Calculated properties

| Formula | Symmetry | Case | Theory | Highest stable charge q [e] | Lowest stable charge state q [e] |
|---|---|---|---|---|---|
| O4SnZn2 | P4122, no. 91 | Pd(Sn) | r²SCAN with HSE06 band edges | 1 | -1 |